When strontium indium tantalum oxide (Sr₂InTaO₆) (space group C2/m, No. 12) is calculated with r2SCAN meta-GGA, the electron DOS mass m_de is 0.64 m_e, the effective density of states for electrons at room temperature is 1.3e+19 cm⁻³, the ΔE to next CB is 0.35 eV, the hole eff. mass is 2.6 m_e, the hole density-of-states effective mass is 6.1 m_e and the hole effective density of states (Nv) at room temperature is 3.7e+20 cm⁻³. We ran r²SCAN+rVV10 on C6H8CdCl2N2 (space group P21/m) and found that its electron DOS mass m_de is 0.92 m_e, its effective density of states for electrons at room temperature is 2.2e+19 cm⁻³, its ΔE to next CB is 0.48 eV, its hole eff. mass is 3.1 m_e, its hole density-of-states effective mass is 2.9 m_e and its hole effective density of states (Nv) at room temperature is 1.2e+20 cm⁻³.